Simulation summary

Task: estimate the hybrid DFT (HSE06) result for InGa5P2As4 [Cm].
Answer: calculated maximum gap around the Fermi energy 1.397 eV and calculated energy gap between occupied and unoccupied states 1.397 eV

Task: estimate the PET-MAD-S 1.6 (machine-learned potential) result for Cu₃Sr [R-3m].
Answer: incompressibility 57 GPa

Task: estimate the DFT (LDA) result for the BaFe₂O₆Sr₂(101) surface [I4/mmm] (3.8 Å film) (remark: not the ground state).
Answer: magnetization M 0.90 Bohr magnetons per atom

Task: estimate the DFT (LDA) result for the (100) surface of Ag8Ge [I4/mmm] (17.2 Å film).
Answer: DOS near E_F (about ±0.2 eV) 0.300 states/eV per atom

Task: estimate the hybrid DFT (HSE06) result for Al at the Sn position in PPd₆Sn₂ [P31m] (1 in 12).
Answer: DOS near E_F (about ±0.4 eV) 0.186 states/eV per atom

Task: estimate the optB86b-vdW result for P at the Ge position in GeMgSr [Pnma] (1 in 8) (remark: doubtful).
Answer: net spin magnetisation per cell 0.105 Bohr magnetons and largest atomic spin magnetic moment 0.003 Bohr magnetons

Q: What does DFT (PBEsol) give for Hf6Fe5Ni [Immm]?
A: The DOS near E_F (about ±0.4 eV) is 0.691 states/eV per atom.

Task: estimate the PBEsol+DMFT result for a (110)-oriented film of Cu₄Ni (about 8 Å thick ({210} on the underlying cubic axes), with Co for the outermost Cu).
Answer: long-time d-shell moment in the paramagnet (maximum over sites) 1.794 Bohr magnetons and largest unscreened (instantaneous) d-shell local moment 1.915 Bohr magnetons